Task: estimate the one-shot HSE06 on r2SCAN+rVV10 orbitals and geometries result for a free-standing (-111) film of 3 cation layers cut from monoclinic (P21/c) Hf0.5Zr0.5O2 (Hf and Zr in alternate planes, bare) (remark: this method missed its lab check; the k-mesh can miss a band edge).
Answer: ionisation energy (from the bulk band edge, mean of both faces) 7.94 eV

Task: estimate the one-shot HSE06 on r2SCAN+rVV10 orbitals and geometries result for a substrate-free HfO$_2$ film with a thickness of 5 cation layers, cut parallel to the (111) plane of the polar Pca21 crystal (polar axis c, with 1 × (Cl⁻ added on the positive face and H⁺ added on the negative face) per 45 Å² cell) (remark: this method missed its lab check; sensitive to the arrangement of H; the k-mesh can miss a band edge).
Answer: ionisation energy (from the bulk band edge, polarization's positive face) 8.69 eV and ionisation energy (from the bulk band edge, polarization's negative face) 7.28 eV

Q: What does one-shot HSE06 on r2SCAN+rVV10 orbitals and geometries give for a slab model of the cubic ZrO$_2$ (110) surface (Fm-3m, free-standing, 8 cation layers) (bare) (remark: not checked against measurements; the film left that phase as it relaxed, and what it became depends on the search; the k-mesh can miss a band edge)?
A: The ionisation energy (mean of both faces) is 6.29 eV, the electron affinity (mean of both faces) is 1.42 eV and the computed band gap (counting any surface states) is 4.87 eV.